Simulation summary

r2SCAN gives Mg5Pt [Pmma] an average net Bader charge per Mg atom of 0.94 e and an average net Bader charge per Pt atom of -4.71 e. r2SCAN gives LaRh2AsP [P4/nmm] an average net Bader charge per La atom of 1.59 e, an average net Bader charge per Rh atom of -0.43 e, an average net Bader charge per As atom of -0.22 e and an average net Bader charge per P atom of -0.51 e.